Within r²SCAN, NaTl₄ [C2/m] is found to have a formation enthalpy of -0.06 eV/atom.
Within r²SCAN, SrRhTl₆ [P4/mmm] is found to have a formation enthalpy of -0.09 eV/atom.
Within r²SCAN, RbHS [P4/nmm] is found to have a formation enthalpy of -0.88 eV/atom. When RbHS (R-3m) is measured, the formation enthalpy is -62.4 kcal/mol (298 K).
LaBi₃O₄S₂ [Pm] was studied in GGA-PBEsol, where its formation enthalpy equals -1.55 eV/atom.
Pr₃Ga₅O₁₂ [Pm] was studied in r²SCAN, where its formation enthalpy equals -2.63 eV/atom.
Y₂Se₃Br [Immm] was studied in rev-vdW-DF2, where its formation enthalpy equals -1.76 eV/atom.
RbNb₃O₈ [Cmcm] was studied in r²SCAN+rVV10, where its formation enthalpy equals -2.88 eV/atom.
Within HSE, olivine-type Mg₂SnSe₄ is found to have a formation enthalpy of -0.98 eV/atom.